[HSE06] β-Si3N4 in No. 176, aluminum–oxygen defect pair (Al_Si–O_i), charge +1, spin 1, about C1 symmetry, nucleus: N with 3 Si at 1.74 to 1.76 Å, 2.8 Å from the atom with the most spin: spin-up minus spin-down p occupation in the atom's PAW sphere = 0.104 electrons
[r2SCAN with HSE06 band edges] 3C-GaP, silicon dopant on a gallium site (SiGa), chemical potentials referenced to the elemental phases (remark: not checked against measurements): defect formation energy with EF halfway between the VBM and CBM = 1.00 eV, equilibrium charge state for a mid-gap Fermi level = 1 e
[r2SCAN+rVV10] m-ZrO2 (-101) slab in vacuum (P21/c, 8 cation layers), with 3 adsorbed HF per face in a 35 Å² surface unit cell (remark: not checked against measurements): ⟨M–OH⟩ bond length for surface OH shared by 3 metal centers = 2.31 Å, mean net Bader charge of OH bridging 3 cations at the surface = -0.69 e, avg. M–H2O bond length (surface H2O, bound to 1 cation) = 2.26 Å, ⟨q_Bader⟩ of μ_1-H2O at the surface = 0.05 e
[HSE06 ΔSCF] GeO2 on (111) germanium, O atom (bonded to 2 Ge at 1.73 to 1.74 Å with an angle of 142°; 5.7 Å into the amorphous GeO2 from the interface) in a stack (remark: atoms' shifts narrowly missed their lab check; one small model of the interface): O 1s binding energy shift relative to the average inside the amorphous GeO2 = -0.03 eV
[r2SCAN] amorphous Ga2O3 (a-Ga2O3), 14 O atoms (those within 4 Å of the defect) at an O vacancy (charge +2; the missing O was bonded to 3 Ga; nearest metals Ga at 1.9 Å, Ga at 2.1 Å, Ga at 2.3 Å, Ga at 3.0 Å and Ga at 3.1 Å) (remark: not checked against measurements; a learned potential made the glass; includes a lasting rearrangement of the glass; without the cell's charged background, about 0.2 eV higher per unit of positive charge): average defect-induced change in the initial-state O 1s binding energy of the same atoms = 0.00 eV
[RPBE//rev-vdW-DF2] splitting of surface-bound NO into adsorbed nitrogen and oxygen atoms on Si-terminated tetragonal WSi2(112) (remark: the surface itself rearranges): reaction barrier measured from the adsorbed reactant = 0.18 eV
[r2SCAN ΔSCF] non-crystalline In–Ga–Zn oxide with [In]:[Ga]:[Zn] = 4:1:1, In atom (neighbours O at 2.08, 2.08, 2.10, 2.12 and 2.19 Å; nearest metal Ga at 3.01 Å; 2.25 Å from the defect) at an O vacancy (charge +2; the missing O was bonded to 3 In and 1 Zn; nearest metals In at 2.3 Å, In at 2.4 Å, In at 2.4 Å, Zn at 2.7 Å and Ga at 3.6 Å) (remark: not checked against measurements; a learned potential made the glass; includes a lasting rearrangement of the glass; without the cell's charged background, about 0.2 eV higher per unit of positive charge): In 3d core-level binding energy shift relative to the In average in the defect-free film = -0.02 eV
[r2SCAN+rVV10] pristine NiO(100) surface, top Ni atom (originally bonded to 5 O) carrying 2 OCH3 (the surface has 2 H on its O atoms), periodic surface cell, 1.38 nm² in area (remark: another spin state is close in energy): Bader net atomic charge (NAC) of Ni = 1.22 e, total ligand charge by Bader partitioning = -1.30 e, outward movement of the Ni atom = 1.05 Å, d_min(Ni–surface) = 1.98 Å, residual coordination number of the Ni atom to the surface = 2